The reaction Ru(tmm)(CO)3 → Ru(tmm)(CO)3* (between the inhibitors; Ru(tmm)(CO)3 = tricarbonyl(trimethylenemethane)ruthenium) at a full inhibitor layer of ethanol (bound by EtOH → C2H5O* + ½ H2; 5.9 per nm²), less one molecule per cell, on bare Mo(110) surface (1.54 nm² supercell, gas pressure 10 Pa) was studied in transition-state theory on r2SCAN+rVV10 (remark: not checked against measurements; a lower path may exist; from a constrained structure, not a true saddle; the inhibitors move aside, over an unknown barrier; the reference layer relaxed to a lower form; the top may be a constrained point on the way into the layer; with estimated vibrations), where its base-10 logarithm of the Arrhenius A factor for reaction from the adsorbed precursor state in s⁻¹ at 250 °C equals 13.5 and its log k (base 10, k in s⁻¹) for the surface reaction from the adsorbed state at 250 °C equals 0.0.